Simulation summary

amorphous In-Ga-Zn-O (In:Ga:Zn = 1:4:1), In atom (neighbours O at 2.09, 2.15, 2.19, 2.19 and 2.30 Å; H at 1.83 Å; nearest metal Ga at 3.00 Å; 1.83 Å from the defect) at an O vacancy holding two H (charge 0; as two H on metals; the missing O was bonded to 1 In, 1 Ga and 2 Zn; nearest metals Zn at 1.9 Å, Zn at 2.0 Å, In at 2.2 Å, Ga at 2.3 Å and Ga at 3.6 Å) by LAK ΔSCF on r2SCAN geometries (remark: not checked against measurements; a learned potential made the glass; includes a lasting rearrangement of the glass) → ΔEB(In 3d) with respect to the pristine-film In average 0.02 eV
amorphous In-Ga-Zn-O (In:Ga:Zn = 5:1:3), In atom (neighbours O at 2.07, 2.09, 2.14 and 2.24 Å; H at 1.80 Å; nearest metal Zn at 2.92 Å; 1.8 Å from the defect) at interstitial H (charge -1; as H on metal; nearest metals In at 1.8 Å, In at 1.9 Å, Zn at 2.8 Å, Ga at 2.9 Å and Zn at 3.2 Å) by r2SCAN ΔSCF (remark: not checked against measurements; a learned potential made the glass; usually not the lowest form at this charge; without the cell's charged background, about 0.2 eV higher per unit of positive charge) → ΔEB(In 3d) with respect to the pristine-film In average -0.10 eV
amorphous In-Ga-Zn-O (In:Ga:Zn = 10:1:1), In atom (neighbours O at 2.09, 2.17, 2.19 and 2.22 Å; H at 1.74 Å; nearest metal In at 3.27 Å; 1.74 Å from the defect) at interstitial H (charge -1; as H on metal; nearest metals In at 1.7 Å, In at 2.0 Å, In at 3.1 Å, In at 3.5 Å and Ga at 3.7 Å) by LAK ΔSCF on r2SCAN geometries (remark: not checked against measurements; a learned potential made the glass; usually not the lowest form at this charge; without the cell's charged background, about 0.2 eV higher per unit of positive charge) → ΔEB(In 3d) with respect to the pristine-film In average -0.10 eV
InGaZnO4 (amorphous), In atom (with a share of the trapped electrons; neighbours O at 2.16, 2.17, 2.24, 2.26 and 2.57 Å; nearest metal In at 2.80 Å; 1.91 Å from the defect) at an O vacancy with one H 2.3 Å away (charge -1; as H on metal; the missing O was bonded to 3 In and 1 Ga; the metals nearest to the vacant site are In at 1.9 Å, In at 1.9 Å, Ga at 2.1 Å, In at 2.6 Å and Ga at 3.6 Å) by LAK ΔSCF on r2SCAN geometries (remark: not checked against measurements; a learned potential made the glass; it may ionize in a larger cell; metals trap two of the electrons, and in HSE06 such forms are almost never as stable as charge +1; without the cell's charged background, about 0.2 eV higher per unit of positive charge) → ΔEB(In 3d) with respect to the pristine-film In average -0.56 eV